| Crystal | Space group | Functional | Remark | net spin moment [μB/atom] |
|---|---|---|---|---|
| EuPd3B | Pm-3m | r²SCAN+rVV10 | - | 0.00 |
| AgCuAl2S4 | I-42m | r2SCAN meta-GGA | - | 0.00 |
| Cs5P2I | I4/mcm | r²SCAN+rVV10 | - | 0.00 |
| Ni3O5H4 | P-3m1 | r²SCAN+U+rVV10 | the magnetic order is undecided | 0.00 |
| Zr4GeTe5 | C2/m | r²SCAN+rVV10 | - | 0.00 |
| Pd5LaGe3 | Cmcm | r2SCAN meta-GGA | - | 0.00 |
| ZrCr2O8 | P-3m1 | r2SCAN meta-GGA | - | 0.00 |
| Zn3Rb2S4 | Ibam | r2SCAN meta-GGA | - | 0.00 |
| Ni2V4N | Fd-3m | r2SCAN meta-GGA | - | 0.00 |
| Sc2CdO4 | Pnma | r2SCAN meta-GGA | - | 0.00 |
| FeAs3O6 | Cmc21 | r²SCAN+U | the magnetic order is undecided | 0.50 |
| Ca2Pd2Ge | Fdd2 | r2SCAN meta-GGA | - | 0.00 |
| HgPr2O2 | I4/mmm | r2SCAN meta-GGA | 4f moments left out | 0.00 |
| Ba(SCN)2 | C2/c | r²SCAN+rVV10 | - | 0.00 |
| MgBaO2 | P4/mmm | r2SCAN meta-GGA | - | 0.00 |
| Ni6CoFe3 | P2_1/m | r2SCAN meta-GGA | - | 1.49 |